Simulation summary

AM05 gives BeHg₃O₄ (I-42m) (remark: doubtful: it includes the strain energy of another functional's geometry) a heat of formation of -0.7 eV atom⁻¹.

PET-OMAD-S (machine-learned potential) predicts that β-Zr₂N₂S has a heat of formation of -1.9 eV atom⁻¹.

PBE+D3(BJ) gives ordered Ta₀.₅Nb₀.₅SSe (P3m1) a heat of formation of -1.0 eV atom⁻¹.

PBEsol predicts that Ca₂BiTaO₆ (I4/m) (remark: doubtful: it includes the strain energy of another functional's geometry) has a heat of formation of -2.5 eV atom⁻¹.

LDA gives GaGe₂SbTe₅ (P3m1) (remark: doubtful: it includes the strain energy of another functional's geometry) a heat of formation of -0.1 eV atom⁻¹.

PET-OMat-S (machine-learned potential) predicts that SnGe₂SeTe₂ (P3m1) (remark: doubtful: it includes the strain energy of another functional's geometry) has a heat of formation of -0.2 eV atom⁻¹.

PBEsol predicts that TiO₂ (titanium dioxide) (P3₁21) (remark: doubtful: it includes the strain energy of another functional's geometry) has a heat of formation of -3.0 eV atom⁻¹. As measured, TiO2 (rutile, P42/mnm) has a formation enthalpy of -944 kJ/mol, or -3.2613 eV/atom (298.15 K).

MS2 gives GaAl2N3 (P3m1) (remark: doubtful: it includes the strain energy of another functional's geometry) a heat of formation of -1.1 eV atom⁻¹.

PET-MAD-S 1.6 (machine-learned potential) gives InGaAl2P4 (Pm) a heat of formation of -0.6 eV atom⁻¹.

r2SCAN predicts that pre-perovskite PTO (I4/m) (remark: doubtful: it includes the strain energy of another functional's geometry) has a heat of formation of -2.6 eV atom⁻¹. Experiment gives PbTiO3 (P4mm) a formation enthalpy of -1195 kJ/mol, or -2.4765 eV/atom (298 K).

vdW-DF-cx gives GeBiSbS₄ (I-4m2) a heat of formation of -0.3 eV atom⁻¹.

PET-OMAD-S (machine-learned potential) gives Ti2CN (P-6m2) a heat of formation of -1.2 eV atom⁻¹.